At the DFT-r2SCAN level, intermetallic MgZrCoRh (#216) shows a Zr 4d PDOS per atom integrated over occupied states of 3.2, a Zr 4d-band center vs. E_F (occupied states) of -2.36 eV, a Co 3d PDOS per atom integrated over occupied states of 7.9, a Co 3d-band center vs. E_F (occupied states) of -1.64 eV, a Rh 4d PDOS per atom integrated over occupied states of 8.5 and a Rh 4d-band center vs. E_F (occupied states) of -2.71 eV.

According to r²SCAN+rVV10, C20H15NO3 (#2) has a N 2p PDOS per atom integrated over occupied states of 3.6 and a mean energy of the filled nitrogen 2p states measured from the valence band edge of -4.27 eV.

At the DFT-r2SCAN level, intermetallic Zr5Mo (#123) shows a Zr 4d PDOS per atom integrated over occupied states of 3.1, a Zr 4d-band center vs. E_F (occupied states) of -1.39 eV, a Mo 4d PDOS per atom integrated over occupied states of 5.4 and a Mo 4d-band center vs. E_F (occupied states) of -1.58 eV.

At the DFT-r2SCAN level, Ta2GaC (R-3m) shows a Ta 5d PDOS per atom integrated over occupied states of 3.9, a Ta 5d-band center vs. E_F (occupied states) of -3.78 eV, a Ga 4s PDOS per atom integrated over occupied states of 1.1, a Ga 4s-band center vs. E_F (occupied states) of -7.00 eV, a Ga 4p PDOS per atom integrated over occupied states of 2.3 and a Ga 4p-band center vs. E_F (occupied states) of -3.61 eV.